Computed values

r2SCAN meta-GGA run on VZr36Ge17N18 (P-6m2, No. 187) finished: bulk modulus = 163 GPa
r2SCAN meta-GGA run on SnAu6Ca2 (P-3m1, No. 164) finished: bulk modulus = 88 GPa
r2SCAN meta-GGA run on OsSn11O24 (Pmmm, No. 47) finished: bulk modulus = 213 GPa
r2SCAN meta-GGA run on C3S (Ca3SiO5) (I4/mcm, No. 140) finished: bulk modulus = 107 GPa
DFT-LDA run on antimony arsenide (SbAs) (R3m, No. 160) finished: bulk modulus = 55 GPa
r2SCAN meta-GGA run on Cu17Sc2 (R-3m, No. 166) finished: bulk modulus = 141 GPa
r²SCAN+rVV10 run on InBa3Se4Cl (I4/mcm, No. 140) finished: bulk modulus = 39 GPa
r²SCAN+U run on Mn7Li16SiTe8O48 (R3, No. 146) finished: bulk modulus = 160 GPa
DFT (PBEsol) run on La3Co2Sn7 (Cmmm) finished: bulk modulus = 82 GPa
r2SCAN meta-GGA run on Ti2ScN3 (C2/m, No. 12) finished: bulk modulus = 267 GPa
r²SCAN+U run on TiCr3Li3O8 (R-3m, No. 166) finished: bulk modulus = 117 GPa
r2SCAN meta-GGA run on Al8CuSi7O28 (P1, No. 1) finished: bulk modulus = 133 GPa